First-principles data

| Compound | Space group | Case | Theory | Result |
|---|---|---|---|---|
| monoclinic HgGeSe (010) surface | P21/m | slab thickness = 9.9 Å | DFT-LDA | ionization potential 4.77 eV |
| trigonal ZrP2O6F2 | P-3m1 | 2D sheet, 3-layer slab | r2SCAN+D3(BJ) | electron affinity 3.47 eV |